DFT results

O_i near the a-HfO2/a-In3GaZn2O8 interface (1.0 Å into amorphous HfO2 from interface 1, bonded to 2 Hf + 1 O + 1 Zn at charge +2 and to 1 Hf + 1 In + 1 Zn at charge -2) was studied in HISS (remark: one site in one model; the same calculation in HSE06 missed its lab check), where its thermodynamic charge-state transition energy (+1/0) measured from the valence band top of amorphous In3GaZn2O8 equals 1.57 eV and its thermodynamic charge-state transition energy (0/-2) measured from the valence band top of amorphous In3GaZn2O8 equals 2.11 eV.